hybrid DFT (HSE06) gives a Ge monovacancy near the interface between GeO2 and Ge(001) (0.9 Å into the Ge from interface 1, at a site bonded to 2 Ge + 2 O) (remark: one site in one model; the carrier is trapped on other atoms nearby; this method missed its lab check) an isotropic Ge-73 hyperfine coupling of the atom with the most spin (charge state -1) of -204.0 MHz.

hybrid DFT (HSE06) gives H_i close to the Ge(001)–HfO2 boundary (3.9 Å deep in the Ge from interface 1, upper Ge(001) surface facing HfO2, bonds to 1 Ge at charge +1 vs. 1 Ge at charge -1) (remark: one site in one model; this method missed its lab check) an isotropic Ge-73 hyperfine coupling of the atom with the most spin (charge state 0) of -80.6 MHz.